Simulation summary

MgZnO2 (P3m1), neutral Cu interstitial, 32-atom cell, from the pure elements | PBE | formation enthalpy: 3.6 eV
ordered W0.5Mo0.5S0.75Se1.25 (#6), neutral Se vacancy defect (Vac(Se)) (site 2 of 5), 24-atom supercell, elemental reference states | rev-vdW-DF2 (remark: doubtful: it includes the strain energy of another functional's geometry) | formation enthalpy: 2.8 eV
Cu2Zn (I4/mmm), neutral N interstitial, 27-atom cell, from the pure elements | LDA (remark: doubtful: it includes the strain energy of another functional's geometry) | formation enthalpy: 0.9 eV
Mn3PtNi2Sb3 (P3m1), neutral Sb vacancy (next to 6 Mn, 1 Ni and 3 Pt), 36-atom cell, from the pure elements | MACE-MPA-0 (machine-learned potential) | formation enthalpy: 3.0 eV
Y2AlSi2 (#12), neutral Al vacancy defect (Vac(Al)), referenced to the elemental phases, 35 atoms per supercell, biaxial ε∥ = +1.5% in (001) | r2SCAN (remark: doubtful: it includes the strain energy of another functional's geometry) | formation enthalpy: 1.9 eV
ordered AlP0.5As0.5 (#160), neutral Al vacancy defect (Vac(Al)) (next to 3 As and 1 P), 28-atom supercell, elemental reference states | r2SCAN (remark: doubtful: it includes the strain energy of another functional's geometry) | formation enthalpy: 4.8 eV
CsAgF3 (#140), neutral Cs vacancy defect (Vac(Cs)), 30-atom supercell, elemental reference states | r²SCAN+SOC (remark: doubtful: it includes the strain energy of another functional's geometry) | formation enthalpy: 5.5 eV
NaBiH6 (#148), neutral Bi on the Na site (Bi(Na)), referenced to the elemental phases, 32 atoms per supercell, biaxial ε∥ = -1.5% in (0001) | revPBE+D3(BJ) (remark: doubtful: it relaxed to a cell whose proportions differ from the given one's by over 8%) | formation enthalpy: 1.4 eV
w-boron nitride, neutral N vacancy defect (Vac(N)), (0001) biaxial strain ε = +1.5%, 36-atom cell, B-rich limit | PBE (remark: doubtful: it includes the strain energy of another functional's geometry) | formation enthalpy: 5.4 eV
cobaltous chloride, neutral Co vacancy defect (Vac(Co)) in a sheet, 36-atom cell, Cl-rich growth conditions | PBE | formation enthalpy: -0.6 eV
CaPbF4 (#166), neutral F vacancy defect (Vac(F)) (next to 1 Ca, 6 F and 3 Pb), -1% equibiaxial strain in (0001) ∥ cubic {111}, supercell size: 24 atoms, pure elemental reservoirs | PBEsol | formation enthalpy: 5.1 eV
LaSc2BiO6 (#146), neutral Bi self-interstitial (Bi(i)), 30-atom supercell, elemental reference states | revPBE (remark: doubtful: it includes the strain energy of another functional's geometry) | formation enthalpy: 7.5 eV
IrPt3Si4 (#6), neutral Si on the Pt site (Si(Pt)) (site 3 of 3), 32-atom supercell, elemental reference states | r2SCAN | formation enthalpy: 3.4 eV
Ge5C (#2), neutral C vacancy defect (Vac(C)), 24-atom cell, Ge-rich growth conditions | PBE | formation enthalpy: 1.1 eV
ZrAl3-type Pd3Tl, neutral Tl on the Pd site (Tl(Pd)) (site 3 of 3), 32-atom cell, Pd-rich growth conditions | r²SCAN+D3(BJ)-ATM (remark: doubtful: it includes the strain energy of another functional's geometry) | formation enthalpy: 1.5 eV
alpha-NaFeO2-type SrHfN2, neutral Sr self-interstitial (Sr(i)), 28-atom supercell, elemental reference states | PET-OMat-S (machine-learned potential) | formation enthalpy: 8.4 eV